Calculations on interstitial F in Os (P63/mmc) (under 1 bar of F2, if no compound forms) with r2SCAN+rVV10 on rescaled r2SCAN geometries (remark: not checked against measurements) yield a log10 of the fluorine solubility (atoms per host atom) at 100 °C of -71.6, a log10 of the fluorine solubility (atoms per host atom) at 400 °C of -41.7 and a log10 of the fluorine solubility (atoms per host atom) at 800 °C of -27.9.